First-principles data

DFT (LDA) predicts that monoclinic Cd₂SSe (#5) has an E − E(I212121 ordering) of 0.711 meV/atom. DFT (LDA) predicts that zincblende SiGe has an E − E(I212121 ordering) of 11.04 meV/atom.